Simulation summary

| compound | symmetry | case | functional | remark | result |
|---|---|---|---|---|---|
| SnInCu | P4mm | - | PET-OMAD-S (machine-learned potential) | - | formation energy per atom 0.10 eV/atom |
| TiCu7 | Fm-3m | - | r2SCAN meta-GGA | - | ρ 8.347 g/cc; average distance from each atom to its closest neighbor 2.588 Å; a 7.319 Å; mean distance between the copper site and the 12 closest atoms 2.588 Å |
| Al₂SiSe | R-3m | - | TM | - | formation energy per atom -0.13 eV/atom |
| Si7C | Pm | +3% biaxial strain in the (100) plane, other dimensions held | r2SCAN meta-GGA | - | density of states within about 0.2 eV of the Fermi energy 0.048 states/eV per atom; elastic strain energy 25.05 meV/atom; mean in-plane stress (negative in compression) 7.266 GPa |
| Rb₃SiTe₃ | C2/m | - | r2SCAN meta-GGA | - | aggregate shear-wave velocity VS 1.515 km s⁻¹; Debye characteristic temperature from elastic data 144.4 K |
| molybdenum trisulfide | Pnma | - | r2SCAN+rVV10 | - | a 14.93 Å; b-axis length 4.419 Å; lattice constant c 5.916 Å; ρ 3.271 g/cc; average distance from each atom to its closest neighbor 2.184 Å; minimum first-shell distance around S 2.104 Å |
| ordered CdAlSi₀.₅Ge₀.₅O₄F | C2 | - | SevenNet-0+D3(BJ) (machine-learned potential) | - | polycrystalline shear modulus in the Voigt-Reuss-Hill approximation 55.21 GPa; Young's modulus E in the Hill approximation 144.3 GPa; Poisson's ratio νH in the Hill approximation 0.307; polycrystalline P-wave velocity 6.227 km s⁻¹; aggregate shear-wave velocity VS 3.285 km s⁻¹; Debye characteristic temperature from elastic data 490.7 K |
| Ga₄Al₃P₆As | R3m | - | MACE-MPA-0 (machine-learned potential) | - | polycrystalline shear modulus in the Voigt-Reuss-Hill approximation 42.43 GPa; Young's modulus E in the Hill approximation 109.2 GPa; C11 151.8 GPa; C12 58.91 GPa; C13 47.41 GPa; C33 159.1 GPa |
| HfSi₂C₃ | P3m1 | pressurized to 6 GPa | DFT (PBEsol) | - | cell volume per atom 11.7 Å³ per atom |
| Al₃NiY | Pnma | -0.75% strain applied along the [010] axis | DFT (PBEsol) | - | cell volume per atom 17.1 Å³ per atom |
| 2H-CuGaO2 | P63/mmc | +2% uniaxial strain along [0001], other dimensions held | DFT (PBEsol) | - | elastic strain energy 6.257 meV/atom; uniaxial stress (tension positive) 9.379 GPa |
| WHfTe4 | Cm | - | HSE06 hybrid DFT | - | calculated E_gap 0.00 eV |
| Rh₆V₇ | R-3m | - | PBEsol+DMFT | - | largest long-lived d-shell local moment in the paramagnetic state 0.980 μB; maximum equal-time d-shell moment 2.189 μB; m*/m_band 1.599 |
| HfV6Mn2 | C2/m | - | HSE06 hybrid DFT | - | formation energy per atom 0.25 eV/atom |
| Ti₄Ta₃ | I4/mmm | - | DFT (PBEsol) | without LO-TO splitting | ω_max(Γ) 218 cm-1 |
| ordered GaSb₀.₅P₀.₅As | P3m1 | - | r2SCAN+D4 | - | calculated E_gap 0.00 eV |